baddeleyite-type hafnium oxide, (Ca_Hf–Fᵢ) defect complex, charge -3, atom: Ca with 7 O at 2.23 to 2.47 Å and 1 F at 2.47 Å, part of the defect by HSE06 ΔSCF on r²SCAN geometries (remark: such values missed their lab check, which had only other elements) → Ca 2p core-level binding energy shift relative to substitutional Ca on the Hf site in charge state -2 0.20 eV
amorphous mixed oxide of indium, gallium and zinc in the atomic proportions 5:1:6, Zn atom (neighbours O at 1.95, 1.97 and 2.04 Å; H at 1.61 Å; nearest metal Zn at 2.80 Å; 1.61 Å from the defect) at an O vacancy holding two H (charge 0; as two H on metals; the missing O was bonded to 1 In and 2 Zn; nearest metals Zn at 1.9 Å, In at 2.1 Å, Zn at 2.1 Å, Zn at 2.8 Å and Zn at 3.0 Å) by LAK ΔSCF on r²SCAN geometries (remark: not checked against measurements; a learned potential made the glass; includes a lasting rearrangement of the glass) → XPS chemical shift ΔE_b of the Zn 2p level relative to its mean in the defect-free film 0.14 eV